Computed values

| Crystal | System | Theory | Remark | Result |
|---|---|---|---|---|
| a-GaZnO (Ga:Zn = 1:2) | Ga atom (neighbours O at 1.80, 1.86 and 1.89 Å; H at 1.61 Å; nearest metal Zn at 2.52 Å; 1.61 Å from the defect) at an O vacancy holding one H (charge +1; as H on metal; the missing O was bonded to 2 Ga and 1 Zn; nearest metals Ga at 2.1 Å, Zn at 2.3 Å, Ga at 2.4 Å, Ga at 3.0 Å and Zn at 3.2 Å) | r²SCAN ΔSCF | not checked against measurements; a learned potential made the glass; includes a lasting rearrangement of the glass; without the cell's charged background, about 0.2 eV higher per unit of positive charge | XPS chemical shift ΔEb of the Ga 2p level relative to its mean in the defect-free film 0.15 eV |
| Al2O3 on (0001)-oriented GaN | Ga atom (bonded to 1 O at 1.89 Å and 3 N at 1.94 to 1.96 Å; 2.6 Å from the defect's centre; 0.9 Å into the GaN from the interface at the Ga face (0001) of GaN) at interstitial H (charge -1; 2.7 Å into the GaN from the interface at the Ga face (0001) of GaN) in a stack | PBEsol ΔSCF on HSE06 geometries | atoms' shifts narrowly missed their lab check; one small model of the interface; the glass has partly ordered | Ga 2p CLS vs. the same atom with the defect absent -0.36 eV; Ga 2p core-level shift in the initial-state approximation, with respect to the same atom in the absence of the defect -0.35 eV; final-state term of ΔEB(Ga 2p) relative to the same atom in the defect-free model -0.01 eV |
| all-amorphous HfO2-on-InGaZnO4 stack | Ga atom (bonded to 4 O at 1.82 to 1.92 Å; 3.4 Å from the defect's centre; 4.1 Å into the amorphous InGaZnO4 from the interface) at an O vacancy (charge +2; 2.4 Å into the amorphous InGaZnO4 from the interface) in a stack | HSE06 ΔSCF | atoms' shifts narrowly missed their lab check; one small model of the interface; includes a wider rearrangement of the stack; atoms move off their sites | ΔEB(Ga 2p) referenced to the average line position inside the a-InGaZnO4 layer without the defect 0.54 eV |
| amorphous In-Ga oxide (In:Ga = 1:5) | Ga atom (with a share of the trapped electrons; neighbours O at 1.91, 1.99 and 2.03 Å; H at 1.72 Å; nearest metal In at 2.75 Å; 1.72 Å from the defect) at an O vacancy holding one H (charge -1; as H on metal; the missing O was bonded to 1 In and 2 Ga; nearest metals In at 1.9 Å, Ga at 2.0 Å, Ga at 2.8 Å, Ga at 3.5 Å and Ga at 3.6 Å) | HSE06 ΔSCF on r²SCAN geometries | not checked against measurements; a learned potential made the glass; it may ionize in a larger cell; metals trap two of the electrons, and in HSE06 such forms are almost never as stable as charge +1; without the cell's charged background, about 0.2 eV higher per unit of positive charge | XPS chemical shift ΔEb of the Ga 2p level relative to its mean in the defect-free film -0.74 eV |